Computed values

Q: What does DFT (r2SCAN) give for YSc6S8 (space group Fm-3m, No. 225)?
A: The mean Bader basin volume (Y) is 13.6 Å³, the mean Bader basin volume (Sc) is 10.7 Å³ and the mean Bader basin volume (S) is 26.0 Å³.